Ta4GeAs3 in P-6m2 / DFT-r2SCAN / shear modulus G: 89 GPa / Young's modulus (Y): 228 GPa
Zn2La in Fd-3m / DFT-PBE / shear modulus G: 32 GPa / Young's modulus (Y): 80 GPa
NbTaCN in R3m / DFT-r2SCAN / shear modulus G: 169.7 GPa / Young's modulus (Y): 431 GPa
rock-salt MgS / DFT-r2SCAN / shear modulus G: 57.5 GPa / Young's modulus (Y): 139 GPa